{"compound": "monoclinic ZrO2", "space_group": "P21/c", "system": "Sc on Zr's site next to Y on Zr's site, charge -1, spin 1/2, about C1 symmetry, nucleus: Zr with 7 O at 2.06 to 2.29 Å, 4.88 Å from the atom with the most spin", "method": "HSE06", "remark": "this charge is never the stable one; the isotropic part is numerically unsure by about 3 MHz; the isotropic part lacks core polarization", "isotropic ⁹¹Zr HFCC [MHz]": -0.91}
{"compound": "alpha-Al2O3", "system": "Hf–Zr complex (Hf_Al–Zr_Al), charge -1, spin 1/2, about C1 symmetry, nucleus: Zr with 6 O at 2.08 to 2.23 Å, part of the defect and with the most spin", "method": "r²SCAN on HSE06 geometries", "remark": "hardly checked against measurements for such a metal; much of the isotropic part may be the PAW potential's error; the isotropic part is numerically unsure by about 3 MHz; the orbital term is left out, and may be large; the isotropic part lacks core polarization; in a test radical the isotropic part was over 25% off the all-electron value", "isotropic ⁹¹Zr HFCC [MHz]": 7.86}
{"compound": "ordered Hf0.5Zr0.5O2", "space_group": "No. 7", "system": "F–Ga complex (F_O–Ga_Hf), polar orthorhombic phase, Hf and Zr in alternate (001) planes, charge -1, spin 1/2, on the O site with 2 Hf and 1 Zr at a mean 2.11 Å, about C1 symmetry, nucleus: Zr with 7 O at 2.01 to 2.30 Å, 3.45 Å from the atom with the most spin", "method": "DD-PBE0 on HSE06 geometries", "remark": "this charge is never the stable one; the isotropic part is numerically unsure by about 3 MHz; the isotropic part lacks core polarization", "isotropic ⁹¹Zr HFCC [MHz]": -2.46}
{"compound": "zircon (ZrSiO4)", "system": "N substitutional on O (N_O), charge +2, spin 1/2, about C1 symmetry, nucleus: Zr with 8 O at 2.04 to 2.53 Å, 3.43 Å from the atom with the most spin", "method": "HSE06", "remark": "a lower, rearranged state exists; the isotropic part is numerically unsure by about 3 MHz; the isotropic part lacks core polarization", "isotropic ⁹¹Zr HFCC [MHz]": -3.57}